{"compound": "Mg on the Si site at the (113) twin boundary in C54 TiSi2", "system": "1 solute atom per 0.72 nm², axes chosen with a < b < c", "method": "RPBE", "remark": "not checked against measurements", "solute segregation energy to the energetically preferred site from a substitutional site in bulk TiSi2 (negative if bound) [eV]": -1.50}